Calculated properties

polar orthorhombic (Pca21) ZrO2 with Mg on 6.25% of the cation sites and Mo on 6.25% of the cation sites (stress-free, one quasi-random Zr28Mg2Mo2O64 cell, uniform polarization reversal through the tetragonal structure) was studied in HSE06 on r²SCAN+rVV10 geometries (remark: not checked against measurements), where its energy barrier for polarization reversal equals 16.4 meV per formula unit.

Within DFT (PBEsol), wurtzite GaN co-doped with Li (4.17% of cation sites) and Nb (4.17% of cation sites) (stress-free, one quasi-random Ga44Li2Nb2N48 cell, uniform polarization reversal through the layered hexagonal structure) (remark: not checked against measurements) is found to have an energy barrier for polarization reversal of 362.9 meV per formula unit, an energy of the switched state relative to the initial state, with the dopant sites unchanged of 2.6 meV per formula unit and a c-axis spontaneous polarization, half the polarization change on switching of 131.9 μC/cm².

polar orthorhombic (Pca21) ZrO2 with uncompensated vacancies on 3.12% of the O sites ((111) film at 0% biaxial strain, Zr32O62 cell, uniform polarization reversal through the tetragonal structure) was studied in DFT-LDA (remark: not checked against measurements), where its energy barrier for polarization reversal equals 43.7 meV per formula unit, its energy of the switched state relative to the initial state, with the dopant sites unchanged equals 0.3 meV per formula unit and its c-axis spontaneous polarization, half the polarization change on switching equals 58.9 μC/cm².

wurtzite GaN co-doped with Zn (16.7% of cation sites) and Si (16.7% of cation sites) ((0001) film at -2% biaxial strain, one quasi-random Ga32Zn8Si8N48 cell, lowest unconstrained path found for polarization reversal in 48 formula units) was studied in DFT-LDA (remark: not checked against measurements), where its energy barrier for polarization reversal equals 121.7 meV per formula unit.

the polar Pca2₁ phase of ZrO2 with 6.25 cat.% Ca and 6.25 cat.% Mo (stress-free, one quasi-random Zr28Ca2Mo2O64 cell, lowest unconstrained path found for polarization reversal in 32 formula units) was studied in DFT-LDA (remark: not checked against measurements; the path passes a structure below both polar states; its saddle is one of uniform reversal), where its energy barrier for polarization reversal equals 12.7 meV per formula unit.

polar orthorhombic (Pca21) HfO2 with La on 6.25% of the cation sites and compensating vacancies on 1.56% of the O sites ((111) film at -1% biaxial strain, one quasi-random Hf30La2O63 cell, uniform polarization reversal through the tetragonal structure) was studied in r²SCAN+rVV10 (remark: not checked against measurements; the tetragonal structure is distorted), where its energy barrier for polarization reversal equals 81.4 meV per formula unit, its energy of the switched state relative to the initial state, with the dopant sites unchanged equals 52.7 meV per formula unit, its c-axis spontaneous polarization, half the polarization change on switching equals 49.3 μC/cm² and its out-of-plane spontaneous polarisation equals 29.0 μC/cm².

Within DFT (PBEsol), polar orthorhombic (Pca21) ZrO2 with Ca on 6.25% of the cation sites and compensating vacancies on 3.12% of the O sites ((111) film at 0% biaxial strain, one quasi-random Zr30Ca2O62 cell, lowest unconstrained path found for polarization reversal in 32 formula units) (remark: not checked against measurements; the polar phase is strongly distorted) is found to have an energy barrier for polarization reversal of 54.1 meV per formula unit.

the polar Pca2₁ phase of HfO2 with 6.25 cat.% Al and 3.12 cat.% Mo (stress-free, one quasi-random Hf29Al2MoO64 cell, lowest unconstrained path found for polarization reversal in 32 formula units) was studied in DFT (r2SCAN) (remark: not checked against measurements; the saddle is unconfirmed), where its energy barrier for polarization reversal equals 30.9 meV per formula unit.

Within DFT-LDA, Pca2₁ HfO2 with 6.25% Sc on cation sites, compensated by vacancies on 1.56% of O sites ((001) film at -2% biaxial strain, one quasi-random Hf30Sc2O63 cell, uniform polarization reversal with the polar and spacer layers swapping roles) (remark: not checked against measurements) is found to have an energy barrier for polarization reversal of 63.7 meV per formula unit, an energy of the switched state relative to the initial state, with the dopant sites unchanged of 18.6 meV per formula unit and a c-axis spontaneous polarization, half the polarization change on switching of 57.6 μC/cm².

wurtzite AlN co-doped with Be (16.7% of cation sites) and Ge (16.7% of cation sites) (stress-free, one quasi-random Al32Be8Ge8N48 cell, uniform polarization reversal through the layered hexagonal structure) was studied in DFT-LDA (remark: not checked against measurements), where its energy barrier for polarization reversal equals 295.3 meV per formula unit, its energy of the switched state relative to the initial state, with the dopant sites unchanged equals 0.1 meV per formula unit and its c-axis spontaneous polarization, half the polarization change on switching equals 142.0 μC/cm².

Within DFT (r2SCAN), Pca2₁ Hf0.5Zr0.5O2 with 12.5% Sc on cation sites, compensated by vacancies on 3.12% of O sites ((001) film at -2% biaxial strain, one quasi-random Hf14Zr14Sc4O62 cell, uniform polarization reversal with the polar and spacer layers swapping roles) (remark: not checked against measurements; the polar phase is strongly distorted) is found to have an energy barrier for polarization reversal of 43.7 meV per formula unit, an energy of the switched state relative to the initial state, with the dopant sites unchanged of 37.7 meV per formula unit and a c-axis spontaneous polarization, half the polarization change on switching of 41.7 μC/cm².

polar orthorhombic (Pca21) Hf0.75Zr0.25O2 with Ge on 6.25% of the cation sites (stress-free, one quasi-random Hf23Zr7Ge2O64 cell, uniform polarization reversal through the tetragonal structure) was studied in DFT-LDA (remark: not checked against measurements), where its energy barrier for polarization reversal equals 35.8 meV per formula unit, its energy of the switched state relative to the initial state, with the dopant sites unchanged equals 7.4 meV per formula unit and its c-axis spontaneous polarization, half the polarization change on switching equals 49.3 μC/cm².

polar orthorhombic (Pca21) HfO2 with Y on 6.25% of the cation sites and compensating vacancies on 1.56% of the O sites ((111) film at -1% biaxial strain, one quasi-random Hf30Y2O63 cell, uniform polarization reversal with oxygen crossing the cation planes, through Pbcm) was studied in DFT (PBEsol) (remark: not checked against measurements), where its energy barrier for polarization reversal equals 159.6 meV per formula unit, its energy of the switched state relative to the initial state, with the dopant sites unchanged equals 5.9 meV per formula unit and its c-axis spontaneous polarization, half the polarization change on switching equals 66.5 μC/cm².

Be-doped wurtzite ZnO with Be on 8.33% of cation sites ((0001) film at -2% biaxial strain, one quasi-random Zn44Be4O48 cell, uniform polarization reversal through the layered hexagonal structure) was studied in DFT (PBEsol) (remark: not checked against measurements), where its energy barrier for polarization reversal equals 309.7 meV per formula unit, its energy of the switched state relative to the initial state, with the dopant sites unchanged equals 0.1 meV per formula unit and its c-axis spontaneous polarization, half the polarization change on switching equals 96.7 μC/cm².

wurtzite GaN co-doped with Sr (16.7% of cation sites) and Ge (16.7% of cation sites) (stress-free, one quasi-random Ga32Sr8Ge8N48 cell, lowest unconstrained path found for polarization reversal in 48 formula units) was studied in HSE06 on r²SCAN+rVV10 geometries (remark: not checked against measurements), where its energy barrier for polarization reversal equals 67.6 meV per formula unit.

w-AlN with 6.25% O on the anion sublattice and 2.08% compensating vacancies on the cation sublattice ((0001) film at +1% biaxial strain, Al47N45O3 cell, uniform polarization reversal through the layered hexagonal structure) was studied in DFT (r2SCAN) (remark: not checked against measurements), where its energy barrier for polarization reversal equals 336.7 meV per formula unit and its energy of the switched state relative to the initial state, with the dopant sites unchanged equals 0.0 meV per formula unit.

Within r²SCAN+rVV10, the polar Pca2₁ phase of ZrO2 with 3.12 cat.% Ge and 3.12 cat.% Sn (stress-free, one quasi-random Zr30GeSnO64 cell, uniform polarization reversal through the tetragonal structure) (remark: not checked against measurements) is found to have an energy barrier for polarization reversal of 25.6 meV per formula unit, an energy of the switched state relative to the initial state, with the dopant sites unchanged of 4.1 meV per formula unit and a c-axis spontaneous polarization, half the polarization change on switching of 47.8 μC/cm².

wurtzite GaN with Zn on 16.7% of the cation sites and Ti on 16.7% of the cation sites ((0001) film at +2% biaxial strain, one quasi-random Ga32Zn8Ti8N48 cell, uniform polarization reversal through the layered hexagonal structure) was studied in DFT (r2SCAN) (remark: not checked against measurements), where its energy barrier for polarization reversal equals 316.4 meV per formula unit, its energy of the switched state relative to the initial state, with the dopant sites unchanged equals -0.4 meV per formula unit and its c-axis spontaneous polarization, half the polarization change on switching equals 122.0 μC/cm².